First-principles data

Q: What does r2SCAN ΔSCF on r2SCAN+rVV10 geometries give for a surface Si atom (bonded to H and 2 Si, and to C of the adsorbate; 0.1 Å above the adsorbate-free surface's top heavy atom) beside reacted GaMe3 (split into C2H6Ga (on Si) and CH3 (on Si)) on (2×1)-reconstructed Si(100) surface with each dimer atom capped by one H (at a coverage of 0.85/nm²) (remark: its lab check passed, but had no case like this; other products may be lower)?
A: The core-level Si 2p3/2 binding energy (from the vacuum level of the adsorbate-free surface, calibrated to one measured line) is 104.40 eV, the core-level Si 2p3/2 binding-energy shift (relative to the substrate's own line) is 0.55 eV, the initial-state part of the Si 2p3/2 shift (relative to the substrate's own line) is 0.08 eV and the final-state (screening) part of the Si 2p3/2 shift (relative to the substrate's own line) is 0.47 eV.

Q: What does PBEsol ΔSCF on r2SCAN+rVV10 geometries give for a Si atom (bonded to 2 Cl, and to O of the surface) of intact adsorbed SiCl2 on amorphous SiO2 with 4.1 OH per nm² (coverage 0.69 per nm²) (remark: its lab check passed, but had no case like this; one small patch, and a learned potential made the glass; the surface is metastable, as it has a lower form; at best metastable, as a reacted form is lower)?
A: The core-level Si 2p3/2 binding energy (from the vacuum level of the adsorbate-free surface, calibrated to one measured line) is 107.83 eV and the core-level Si 2p3/2 binding-energy shift (relative to the substrate's own line) is -0.76 eV.